Calculated properties

With HSE06 on r2SCAN geometries (VASP), we obtain for Ge on C's site at the quadruple Shockley stacking fault (4,4) on (0001) in SiC (P63mc) (4H polytype, Zhdanov numbers counted towards the Si face, charge 0, relative to its cubic site in the bulk) (remark: not checked against measurements) a site energy at 0.9 Å from the fault center toward the cation face (hexagonal stacking) of 0.001 eV and a site energy E_site in cubic (ABC) stacking at a distance of 1.6 Å from the central plane of the fault in the anion-face direction of 0.009 eV.